First-principles data

compound; symmetry; system; theory; remark; result
rutile SnO2; P42/mnm; Cd on Sn's site, net spin 2 μB at charge 0 and 1 μB at charge -1; DD-r²SCAN; "from an extrapolated curve; such barriers missed their lab check, and real ones can be far lower"; classical electron trapping barrier from configuration-coordinate potential energy curves, defect charge 0 before capture 1.67 eV
beta-silicon nitride; -; C_Si–C_Si pair, spin magnetic moments of 0 and 1 μB in charge states 0 and -1, respectively, metastable in charge state -1; r2SCAN meta-GGA; "one charge is never the lowest (negative U); the pair isn't bound at some charges; such barriers missed their lab check, and real ones can be far lower"; "classical hole trapping barrier from configuration-coordinate potential energy curves, defect charge -1 before capture 0.81 eV; hole capture barrier from Marcus theory (initial charge state -1) 1.30 eV"
4H-silicon carbide; P6₃mc, no. 186; V_Si–Cl_C pair, hk pair with h on the C sublattice and k on the Si sublattice, net magnetic moment 1 μB when the charge is 0 and 0 μB when it is -1; r2SCAN meta-GGA; "from an extrapolated curve; such barriers missed their lab check, and real ones can be far lower"; classical hole trapping barrier from configuration-coordinate potential energy curves, defect charge -1 before capture 2.32 eV
anatase titanium dioxide; -; Sc_Ti, overall spin moment 0 μB when the defect charge is +1, 1 μB when it is 0; DD-r²SCAN; "the same atoms are lower as another defect; the spin is unsure; may be a broken-symmetry spin state; the host also self-traps holes; from an extrapolated curve; such barriers missed their lab check, and real ones can be far lower"; "classical hole trapping barrier from configuration-coordinate potential energy curves, defect charge 0 before capture 0.03 eV; hole capture barrier from Marcus theory (initial charge state 0) 0.04 eV"
monoclinic zirconia; P2₁/c, no. 14; Zn_Zr, overall spin moment 1 μB when the defect charge is -1, 0 μB when it is -2; HISS; "one charge is never the lowest (negative U); such barriers missed their lab check, and real ones can be far lower"; "classical electron trapping barrier from configuration-coordinate potential energy curves, defect charge -1 before capture 1.53 eV; nonradiative electron capture barrier in the Marcus approximation, charge state -1 before capture 1.57 eV"
HfZrO4; Pc; Al on Zr's site, net spin 1 μB at charge 0 and 0 μB at charge -1; HSE06 hybrid DFT; "the same atoms are lower as another defect; such barriers missed their lab check, and real ones can be far lower"; classical electron trapping barrier from configuration-coordinate potential energy curves, defect charge 0 before capture 1.72 eV
alpha-quartz silica; P3₂21, no. 154; Tc_Si, spin magnetic moments of 3 and 4 μB in charge states -2 and -3, respectively, metastable in charge state -2; r2SCAN meta-GGA; "an unsure charge correction; such barriers missed their lab check, and real ones can be far lower"; "classical electron trapping barrier from configuration-coordinate potential energy curves, defect charge -2 before capture 0.29 eV; nonradiative electron capture barrier in the Marcus approximation, charge state -2 before capture 0.29 eV"
zinc-blende GaAs; F-43m; Se on As's site next to a vacancy of As, net spin 1 μB at charge -1 and 0 μB at charge -2, in a metastable form at charge -1; DD-r²SCAN; "one charge is never the lowest (negative U); the same atoms are lower as another defect; it has rearranged away from the named sites; such barriers missed their lab check, and real ones can be far lower"; "classical electron trapping barrier from configuration-coordinate potential energy curves, defect charge -1 before capture 0.33 eV; nonradiative electron capture barrier in the Marcus approximation, charge state -1 before capture 0.79 eV; hole capture barrier from Marcus theory (initial charge state -2) 0.48 eV"
silicon; -; Oᵢ–Al_Si pair, overall spin moment 0 μB when the defect charge is +1, 1 μB when it is 0; r2SCAN meta-GGA; "one charge is never the lowest (negative U); one charge would lose its carrier to a band; one vibration describes it poorly; such barriers missed their lab check, and real ones can be far lower"; classical hole trapping barrier from configuration-coordinate potential energy curves, defect charge 0 before capture 0.49 eV
A-type lanthanum oxide; -; C_O, spin magnetic moments of 1 and 0 μB in charge states +5 and +4, respectively, metastable in charge state +5; HISS; "it has rearranged away from the named sites; one charge is never the lowest (negative U); an unsure charge correction; the host also self-traps holes; such barriers missed their lab check, and real ones can be far lower"; "classical hole trapping barrier from configuration-coordinate potential energy curves, defect charge +4 before capture 0.05 eV; hole capture barrier from Marcus theory (initial charge state +4) 0.06 eV"
rutile germanium dioxide; -; Cd_Ge, overall spin moment 2 μB when the defect charge is 0, 1 μB when it is -1; DD-r²SCAN; such barriers missed their lab check, and real ones can be far lower; "classical hole trapping barrier from configuration-coordinate potential energy curves, defect charge -1 before capture 0.09 eV; hole capture barrier from Marcus theory (initial charge state -1) 0.08 eV"
hafnium silicate; I4₁/amd, no. 141; Si_Hf, overall spin moment 1 μB when the defect charge is -1, 0 μB when it is -2; DD-r²SCAN; such barriers missed their lab check, and real ones can be far lower; "classical electron trapping barrier from configuration-coordinate potential energy curves, defect charge -1 before capture 0.07 eV; nonradiative electron capture barrier in the Marcus approximation, charge state -1 before capture 0.04 eV"
tetragonal strontium titanate; -; Cr_Ti, overall spin moment 1 μB when the defect charge is +1, 2 μB when it is 0; HSE06 hybrid DFT; "the carrier changes its orbital on the way; depends on the cell's size; may include a distortion of the host itself; from an extrapolated curve; such barriers missed their lab check, and real ones can be far lower"; classical hole trapping barrier from configuration-coordinate potential energy curves, defect charge 0 before capture 0.01 eV
wurtzite AlN; P63mc; Ge on Al's site next to a vacancy of N, net spin 0 μB at charge -2 and 1 μB at charge -3; HSE06 hybrid DFT; such barriers missed their lab check, and real ones can be far lower; "classical electron trapping barrier from configuration-coordinate potential energy curves, defect charge -2 before capture 0.01 eV; nonradiative electron capture barrier in the Marcus approximation, charge state -2 before capture 0.00 eV"
magnesium oxide; -; Au_Mg, overall spin moment 1 μB when the defect charge is 0, 0 μB when it is -1; DD-r²SCAN; such barriers missed their lab check, and real ones can be far lower; "classical electron trapping barrier from configuration-coordinate potential energy curves, defect charge 0 before capture 1.02 eV; nonradiative electron capture barrier in the Marcus approximation, charge state 0 before capture 1.16 eV; hole capture barrier from Marcus theory (initial charge state -1) 1.56 eV"
wurtzite GaN; P63mc; Mg on Ga's site next to a vacancy of Ga, net spin 2 μB at charge 0 and 3 μB at charge -1, in a metastable form at charge 0; HISS; "may be a broken-symmetry spin state; the spin is unsure; the carrier changes its orbital on the way; from an extrapolated curve; such barriers missed their lab check, and real ones can be far lower"; classical hole trapping barrier from configuration-coordinate potential energy curves, defect charge -1 before capture 0.30 eV